DFT results

Fe3O2F4 [Cmmm] / r²SCAN+U shifted to the HSE06 gap / refractive index at 589 nm (along a): 2.16 / refractive index at 589 nm (along b): 1.85 / refractive index at 589 nm (along c): 2.07
RbMg3CdSb3 [Pmm2] / r²SCAN+rVV10 shifted to the HSE06 gap / refractive index at 589 nm (along a): 3.81 / refractive index at 589 nm (along b): 3.67 / refractive index at 589 nm (along c): 4.14